DFT results

trigonal Ni2CoTi2Si4 (space group P3m1, No. 156), neutral Ni-on-Co antisite (NiCo), supercell size: 36 atoms by PBEsol => density of states within about 0.4 eV of the Fermi energy 0.295 states/eV per atom
monoclinic MoTi4HfN6 (space group C2/m, No. 12) by r2SCAN+rVV10 => density of states within about 0.4 eV of the Fermi energy 0.387 states/eV per atom
tetragonal Ga3Au4La2Sb (space group P-4m2, No. 115), neutral Ga-on-La antisite (GaLa), supercell size: 30 atoms by r2SCAN => density of states within about 0.4 eV of the Fermi energy 0.431 states/eV per atom
tetragonal MoTaN (space group P4/nmm, No. 129) by HSE06 => density of states within about 0.4 eV of the Fermi energy 0.215 states/eV per atom